DFT results

1. YCo2Ni2Sn in Cmmm: DFT (r2SCAN) average distance between Co and its 8 nearest neighbours 2.578 Å
2. MgCdAs4 in F222: r2SCAN-L calculated E_gap 1.1 eV
3. trigonal SrLaCu2P2 in P-3m1, trigonal: DFT (PBEsol) density of states within about 0.2 eV of the Fermi energy 0.356 states/eV per atom, Hill shear modulus 58.19 GPa, VRH Young's modulus 143.2 GPa, stiffness matrix element C11 189.9 GPa, stiffness matrix element C12 53.43 GPa, stiffness matrix element C13 47.52 GPa
4. tetragonal TiAu2 in I4/mmm, tetragonal: DFT (PBEsol) density of states within about 0.2 eV of the Fermi energy 0.616 states/eV per atom, Fermi-surface average of vF 2.037 10⁵ m/s, spin polarization around the Fermi energy 30.52 %, maximum local spin moment 0.240 μB
5. orthorhombic MgLiVO4 in Cmcm, orthorhombic, external pressure of 10 GPa: hybrid DFT (HSE06) lowest zone-center optical phonon frequency (negative if imaginary) 112.5 cm^-1
6. tetragonal BaAuInGe2 in I4mm, tetragonal: DFT (PBEsol) volume 24 A^3/atom
7. tetragonal GaAs in P42/mnm, tetragonal, +1.2% equibiaxial strain in (001): hybrid DFT (HSE06) lowest zone-center optical phonon frequency (negative if imaginary) 32.47 cm^-1
8. Zr2TiCo6Sn3 in Immm: r2SCAN+rVV10 density of states within about 0.4 eV of the Fermi energy 0.260 states/eV per atom, spin polarization around the Fermi energy 57.35 %, maximum local spin moment 1.244 μB
9. trigonal VTi2SiC4 in P3m1, trigonal: r2SCAN+SOC volume 12 A^3/atom
10. tetragonal Pb4S2SeTe in P4mm, tetragonal, uniaxial [100] strain of +3%: DFT (r2SCAN) ΔE vs. the undeformed cell 4.472 meV atom⁻¹, uniaxial tensile stress (negative in compression) 1.607 GPa
11. SnSiGe2 in P3m1, +1.5% uniaxial strain along [1-100]: DFT (r2SCAN) lattice parameter a 4.173 Å, unit cell dimension c 20.20 Å, ρ_calc 4.821 g/cc, average nearest-neighbor distance ⟨dNN⟩ 2.476 Å, shortest Sn nearest-neighbour distance 2.585 Å, longest Sn bond length in the first coordination shell 2.655 Å
12. orthorhombic Ca2MgPAs in Cmc21, orthorhombic: DFT (r2SCAN) average electron effective mass 0.38 mₑ
13. tetragonal Pd3FeAg2 in P4/mmm, tetragonal: hybrid DFT (HSE06) lowest zone-center optical phonon frequency (negative if imaginary) 71.54 cm^-1
14. orthorhombic AuAlSe2 in Pccm, orthorhombic: r2SCAN+rVV10+SOC volume 25 A^3/atom
15. trigonal CdHgZn2S4 in P3m1, trigonal: DFT (LDA) average electron effective mass 0.08 mₑ
16. tetragonal Rb2SeBr4 in I4/mmm, tetragonal: DFT (LDA) calculated direct gap Eg,dir 1.673 eV